Calculations on triclinic Ga2InSe3 [#1] with r²SCAN+rVV10 yield a m*_DOS,e of 0.14 m0, an electron effective mass in the lightest direction of 0.14 m0, a heaviest principal electron mass of 0.14 m0, an interband spacing to the next-higher band at the electron band edge of 0.74 eV, a hole density-of-states effective mass of 0.71 m0 and a smallest principal effective mass of holes of 0.14 m0. With r2SCAN meta-GGA, we obtain for orthorhombic SnCd2O4 a m*_DOS,e of 0.18 m0, an electron effective mass in the lightest direction of 0.18 m0, a heaviest principal electron mass of 0.20 m0, an interband spacing to the next-higher band at the electron band edge of 3.21 eV, a hole density-of-states effective mass of 7.43 m0 and a smallest principal effective mass of holes of 1.75 m0. Experimentally, SnCd2O4 (phase not stated) has an electron mass of 0.36 m_e (film, 7e+20 carriers per cm³, 298 K, degenerate n-type, sputtered, from real permittivity, optical Drude analysis). With r2SCAN meta-GGA, we obtain for LiSrSb [Pnma] a m*_DOS,e of 0.62 m0, an electron effective mass in the lightest direction of 0.20 m0, a heaviest principal electron mass of 1.27 m0, an interband spacing to the next-higher band at the electron band edge of 0.57 eV, a hole density-of-states effective mass of 0.42 m0 and a smallest principal effective mass of holes of 0.18 m0. Calculations on beta-HfNBr [R-3m] with r2SCAN meta-GGA yield a m*_DOS,e of 3.03 m0, an electron effective mass in the lightest direction of 0.60 m0, a heaviest principal electron mass of 33 m0, an interband spacing to the next-higher band at the electron band edge of 1.28 eV, a hole density-of-states effective mass of 1.36 m0 and a smallest principal effective mass of holes of 0.56 m0.